DFT results

We ran BEEF-vdW on the (110) surface of TaRh2Al [P4/mmm] (10.2 Å film) and found that its electron work function is 4.81 eV.
When a Hf<sub>2</sub>MoPd(110) slab [P4/mmm] (4.7 Å thin film) is calculated with DFT (r2SCAN), the electron work function is 4.18 eV.